compound & symmetry & system & lab value & functional & remark & result \\
\hline
beta-molybdenum digermanide & - & (100)-oriented surface, 6.6 Å thick layer & - & r2SCAN+SOC & - & surface energy 2.1 J/m2 \\
dicopper oxide & P4$_3$2$_1$2, tetragonal & (101)-oriented surface, 7.0 Å thick layer & - & vdW-DF2 & doubtful: it includes the strain energy of another functional's geometry & surface energy 0.4 J/m2 \\
VTiZr$_2$N$_4$ & R3m, rhombohedral & Fe incorporated on the vanadium sublattice (Fe$_{V}$), 1 of 4 replaced & - & GGA-PBEsol & doubtful: the cells may differ in a second way, such as a distortion that only some of them made, so their differences needn't come from the stated change & substitution energy 2.4 eV \\
CsCl-type potassium fluoride & - & (110)-oriented surface, 9.0 Å thick layer & KF (Fm-3m): ionisation energy 10.44 eV (photoelectric threshold) & WC & - & ionization potential 5.2 eV \\
InNb$_4$SiC$_2$ & P$\bar{6}$m2, hexagonal & neutral vacant Nb site (VNb) (site 2 of 2), 32-atom cell, chemical potentials of the pure elements & - & PET-OMat-S (machine-learned potential) & - & formation energy 3.2 eV \\
Ti5Sn3 & P63/mcm & Mn substituting for Ti (15-fold site), 1 in 20 & - & r²SCAN & - & substitution energy 0.7 eV \\
zinc-blende InAs & F-43m & neutral H interstitial, 32-atom cell, As-rich & - & GGA-PBEsol & doubtful & formation energy 1.1 eV \\
Hf4SnGe & P4/mcc & (101) surface, 8.4 Å film & - & LDA & - & density of states within about 0.2 eV of the Fermi level 0.767 states/eV per atom \\